First-principles data

otherwise H-passivated Si(110) surface, reaction Ge2H6(g) → GeH3* + GeH3* (dissociative adsorption) at two bonded surface atoms (bare Si and bare Si), 1.25 nm² cell | r²SCAN+rVV10 (remark: this method missed its lab check on barriers; other bonds change too; the product isn't quite the equation's) | reverse barrier: 1.06 eV